According to HSE06-D3(BJ)//r2SCAN+rVV10, the etch step (*N)2SiF2 + FNO(g) → (*N)SiF3 + *N(NO) (FNO breaking the Si-N back bond; once the site has reacted with 1 HF; the site also has a dative bond to *NH2) on β-Si3N4(0001) with 6.0 NH2 and 6.0 NH per nm² (1.50 nm² cell) (remark: not checked against measurements; other bonds change too) has a ΔE (separated reactants → product, best site) of -0.69 eV. According to optB88-vdW//r2SCAN+rVV10, the reaction SiMe2(nBu)(NMe2) → C8H20NSi* + H* (by C-H scission; SiMe2(nBu)(NMe2) = butyl(dimethylamino)dimethylsilane) on bare Mo(110) (1.12 nm² cell) (remark: not checked against measurements) has an annealed-surface reaction energy, separated reactants to adsorbed products of -2.29 eV. At the optB88-vdW//rev-vdW-DF2 level, the reaction Al(C2H5)2(Cp)* → Al(C2H5)2* + (Cp)* on Al/Co-terminated CoAl(110) (remark: this method puts whole depositions too far uphill) shows a ΔEr (each adsorbed species calculated separately) of 0.25 eV. According to rev-vdW-DF2, the reaction W(OH)F4* → WOF4* + H* on Si-terminated tetragonal WSi2(112) (remark: this method puts whole depositions too far uphill) has a ΔEr (each adsorbed species calculated separately) of 0.23 eV. At the RPBE//rev-vdW-DF2 level, the reaction CCHCHC(C)O* → CCHCHCC* + O* on Rh(211) (remark: not checked against measurements) shows a ΔEr (each adsorbed species calculated separately) of 0.10 eV. At the rev-vdW-DF2 level, the cleavage of adsorbed SiF4 into adsorbed SiF3 and one F adatom on the Si-terminated (021) face of TiSi2 in the C49 structure (lattice constants ordered a < c < b) (remark: not checked against measurements) shows a ΔEr (each adsorbed species calculated separately) of -0.45 eV. At the RPBE//rev-vdW-DF2 level, the reaction MoF4* → MoF3* + F* on Si-terminated Mo5Si3(110) (remark: this method puts whole depositions too far uphill) shows a ΔEr (each adsorbed species calculated separately) of -0.84 eV. At the RPBE//r2SCAN+rVV10 level, the etch step *Al + *OH + HCl(g) + H2O(g) → *Al-Cl + H2O(g) + H2O(g) (HCl turning OH into H2O, with H2O as the proton's relay) on amorphous Al2O3 surface with 7.2 OH nm⁻² (1.11 nm² cell) (remark: not checked against measurements; one patch of a glass that a learned potential made; other bonds change too; the surface is metastable, as it has a lower form) shows a reaction energy from the separated reactants to the separated products of -0.41 eV, a reaction energy with products still adsorbed, relative to the separated reactants of -0.70 eV and a desorption energy of the two gaseous products together of 0.29 eV. At the HSE06-D3(BJ)//r2SCAN+rVV10 level, the reaction toluidine → C7H8N* + H* (by N-H scission, opening one of the surface's Si-O bonds; toluidine = p-toluidine) on a-SiO2 with a surface OH coverage of 4.1 per nm² (1.45 nm² cell) (remark: not checked against measurements; one patch of a glass that a learned potential made; the slab has a lower form) shows a reaction energy from the separated reactants to the adsorbed products of -0.37 eV. According to rev-vdW-DF2//r2SCAN+rVV10, the reaction BH3 → BH2* + H* (dissociative adsorption) on pristine Ir(111) surface (1.02 nm² cell) (remark: not checked against measurements; other bonds change too) has an overall reaction energy, from the separated reactants to the product of -2.93 eV. At the rev-vdW-DF2 on r2SCAN+rVV10 geometries level, the reaction La-O + HF → La-F + H-O of one molecule with one La-O bond in amorphous-phase La2Si2O7 (lowest found in a search over such bonds) (remark: the same calculation in r2SCAN+rVV10 missed its lab check on reaction energies; a learned potential made the glass; the search is unsure in glasses with a metal; the attacked bond doesn't fully break) shows a ΔEr with respect to the isolated gas molecule and the empty glass host (exothermic if < 0) of -2.45 eV. According to rev-vdW-DF2, AlH(CH3)2* → AlH(CH3)* + CH3* on acac-precovered, Al-terminated θ-CuAl2(001) (2.2 acac/nm²) (1.83 nm² cell, acac: acetylacetonate) (remark: this method puts whole depositions too far uphill; the surface itself rearranges; the layer rearranges into a lower form than its reference; the layer rearranges into a higher form than its reference, and a lower one may exist; the layer has a lower arrangement that the search missed) has a ΔEr (each adsorbed species calculated separately) of -0.36 eV. According to optB88-vdW//r2SCAN+rVV10, the reaction [C8H20NSi]* + HfCl4 → Cl* + [C8H20NSi]HfCl3* at a full inhibitor layer of butyl(dimethylamino)dimethylsilane (bound by SiMe2(nBu)(NMe2) → SiC8H20N* + ½ H2; 2.0 per nm²) on pristine W(110) (1.48 nm² cell) (remark: not checked against measurements) has a reaction energy from the separated reactants to the adsorbed products of 0.30 eV. According to RPBE//rev-vdW-DF2, *BNB → *BN + *B over Ru(10-15) (remark: not checked against measurements) has a ΔEr (each adsorbed species calculated separately) of -0.25 eV. At the r2SCAN+rVV10//rev-vdW-DF2 level, the reaction AlH(CH3)Br* → AlHBr* + CH3* on Al-terminated γ-TiAl(110) (remark: this method puts whole depositions too far uphill; the slab's lower magnetic state isn't used) shows a ΔEr (each adsorbed species calculated separately) of 0.44 eV. According to rev-vdW-DF2, *HCHO → *CH2 + *O over Ni(111) (remark: not checked against measurements) has a ΔEr (each adsorbed species calculated separately) of -0.54 eV. At the optB88-vdW//r2SCAN+rVV10 level, the reaction O-H* + Si(nPr)(OMe)3 → O-Si(nPr)(OMe)2* + MeOH (Si(nPr)(OMe)3 = trimethoxy(propyl)silane) on a-TiO2 with a surface OH coverage of 4.1 per nm² (1.46 nm² cell) (remark: not checked against measurements; one patch of a glass that a learned potential made) shows a reaction energy from the separated reactants to the adsorbed products of -0.94 eV, a reaction energy from the separated reactants to the separated products of -0.44 eV, a reaction energy from the separated reactants to the separated products, with the surface annealed of -0.63 eV and a gaseous product desorption energy of 0.50 eV. According to r2SCAN+rVV10//rev-vdW-DF2, surface decomposition of SiF3N(CH3)2* to SiF2N(CH3)2* + F* on the Si termination of TaSi2(10-12) (remark: not checked against measurements) has a ΔEr (each adsorbed species calculated separately) of -0.78 eV. At the RPBE//rev-vdW-DF2 level, surface decomposition of CH3C(CH3)NCHC* to CH3C(CH2)NCHC* + H* on the Si termination of CoSi2(111) (remark: not checked against measurements) shows a ΔEr (each adsorbed species calculated separately) of 0.56 eV. According to rev-vdW-DF2 on r2SCAN+rVV10 geometries, the reaction Si-O + HF → Si-F + H-O of one molecule with one Si-O bond in amorphous-phase MgSiO3 (at one 1.65 Å bond picked for a low transition state, with the attacked Si bonded to 4 O, and the leaving O to 1 Si and 2 Mg at angles of 93° and 113° to the bond) (remark: the same calculation in r2SCAN+rVV10 missed its lab check on reaction energies; a learned potential made the glass; other bonds change too; the search is unsure in glasses with a metal; the molecule splits at another bond first) has a ΔEr with respect to the isolated gas molecule and the empty glass host (exothermic if < 0) of -0.54 eV. According to optB88-vdW//r2SCAN+rVV10, the reaction O-[C5H13O2Si]* + HfCp2Me2 → O-Hf(C5H5)2Me* + [C5H13O2Si]Me* (HfCp2Me2 = bis(cyclopentadienyl)dimethylhafnium) at a full inhibitor layer of trimethoxy(propyl)silane (bound by Si(nPr)(OMe)3 + H* → SiC5H13O2* + CH4O; 2.5 per nm²), less one molecule per cell, on a-HfO2 with a surface OH coverage of 6.7 per nm² (1.19 nm² cell) (remark: not checked against measurements; one patch of a glass that a learned potential made) has a reaction energy from the separated reactants to the adsorbed products of -0.57 eV. According to r2SCAN+rVV10, the reaction [C4H9S]* + TiCl4 → Cl* + [C4H9S]TiCl3* at a full inhibitor layer of butanethiol (bound by BuSH → C4H9S* + ½ H2; 5.6 per nm²) on clean (100) surface of TiN (1.78 nm² cell) (remark: not checked against measurements; in the adsorbed product the ligand only bridges to the surface; other bonds change too; the reference layer relaxed to a lower form) has a reaction energy from the separated reactants to the adsorbed products of 1.25 eV. According to r2SCAN+rVV10//rev-vdW-DF2, the reaction ScCp2* → Sc(Cp)* + (Cp)* on Al/Sc-terminated Al3Sc(111) (remark: this method puts whole depositions too far uphill) has a ΔEr (each adsorbed species calculated separately) of -0.07 eV. At the r2SCAN+rVV10 level, the reaction O-H* + Si2H6 → O-SiH2(SiH3)* + H2 on amorphous Si2N2O with 1.7 NH2, 3.4 OH and 3.4 NH per nm² (1.18 nm² cell) (remark: not checked against measurements; its edge-sharing tetrahedra may be unusually reactive; one patch of a glass that a learned potential made; the slab has a lower form) shows a reaction energy from the separated reactants to the adsorbed products of -0.96 eV and a reaction energy from the separated reactants to the separated products of -0.99 eV.